DFT results

crystal; space group; functional; result
CsCaSb; P4/nmm; r2SCAN with spin–orbit coupling; "valence spin splitting 0.00 meV; valence spin splitting coefficient α 0.00 eV Å; conduction spin splitting 0.00 meV; conduction spin splitting coefficient α 0.00 eV Å"
C15H13F2NO4; P-1; r2SCAN with spin–orbit coupling; "valence spin splitting 0.00 meV; valence spin splitting coefficient α 0.00 eV Å; conduction spin splitting 0.00 meV; conduction spin splitting coefficient α 0.00 eV Å"
C5H12AlN; P2_1/c; r2SCAN with spin–orbit coupling; "valence spin splitting 0.00 meV; valence spin splitting coefficient α 0.00 eV Å; conduction spin splitting 0.00 meV; conduction spin splitting coefficient α 0.00 eV Å"
NaPbLaBr6; P-31c; r2SCAN with spin–orbit coupling; "valence spin splitting 0.00 meV; valence spin splitting coefficient α 0.00 eV Å; conduction spin splitting 0.00 meV; conduction spin splitting coefficient α 0.00 eV Å"
Be1 Cs1 Lu1 Se3; Cmcm; r2SCAN with spin–orbit coupling; "valence spin splitting 0.00 meV; valence spin splitting coefficient α 0.00 eV Å; conduction spin splitting 0.00 meV; conduction spin splitting coefficient α 0.00 eV Å"
La2 Se3; R-3c; r2SCAN with spin–orbit coupling; "valence spin splitting 0.00 meV; valence spin splitting coefficient α 0.00 eV Å; conduction spin splitting 0.00 meV; conduction spin splitting coefficient α 0.00 eV Å"
Ag1 Ba2 Cu1 F2 Se2; P-4m2; r2SCAN with spin–orbit coupling; "valence spin splitting 0.00 meV; conduction spin splitting 0.00 meV"
Po1 Rb4 S1; R-3m; r2SCAN with spin–orbit coupling; "valence spin splitting 0.00 meV; valence spin splitting coefficient α 0.00 eV Å; conduction spin splitting 0.00 meV; conduction spin splitting coefficient α 0.00 eV Å"
Cl2 I4 Rb2 Ti1; C2/m; r2SCAN with spin–orbit coupling; "valence spin splitting 0.00 meV; valence spin splitting coefficient α 0.00 eV Å; conduction spin splitting 0.00 meV; conduction spin splitting coefficient α 0.00 eV Å"
Cs2KSb; P63/mmc; r2SCAN with spin–orbit coupling; "valence spin splitting 0.00 meV; valence spin splitting coefficient α 0.00 eV Å; conduction spin splitting 0.00 meV; conduction spin splitting coefficient α 0.00 eV Å"
S1 Sc2 Se2; Immm; r2SCAN with spin–orbit coupling; "valence spin splitting 0.00 meV; valence spin splitting coefficient α 0.00 eV Å; conduction spin splitting 0.00 meV; conduction spin splitting coefficient α 0.00 eV Å"
Na2 O6 Ti1 W1; P4mm; r2SCAN with spin–orbit coupling; "valence spin splitting 0.00 meV; conduction spin splitting 0.00 meV"